Simulation summary

- NO$_2$ adsorbate on the (101) surface of α-cristobalite SiO$_2$ with a single silanol coverage of 4.9 per nm², coverage 0.61 × 10¹⁴ cm⁻², molecular state: rev-vdW-DF2//r2SCAN+rVV10 (remark: the same calculation in r2SCAN+rVV10 missed its lab check) electronic adsorption energy ΔE$_{ads}$, exothermic negative -0.20 eV
- HNMe2 adsorbed on amorphous HfO2 with 6.7 OH per nm², coverage 0.84 per nm², intact: RPA@PBEsol//r2SCAN+rVV10 (remark: not checked against measurements; one small patch, and a learned potential made the glass) electronic adsorption energy ΔE$_{ads}$, exothermic negative -1.20 eV
- Sr(C5Me5)2 adsorbed on bare Cu(111), coverage 0.67 × 10¹⁴ cm⁻², molecular state: vdW-DF2 (remark: the same calculation in r2SCAN+rVV10 missed its lab check) electronic adsorption energy ΔE$_{ads}$, exothermic negative -0.87 eV
- adsorbed H$_2$S on hydroxylated alpha-Al$_2$O$_3$(0001), 15.3 bridging OH/nm², coverage 0.73 × 10¹⁴ cm⁻², molecular state: HSE06-D3//r2SCAN+rVV10 (remark: not checked against measurements) electronic adsorption energy ΔE$_{ads}$, exothermic negative -0.47 eV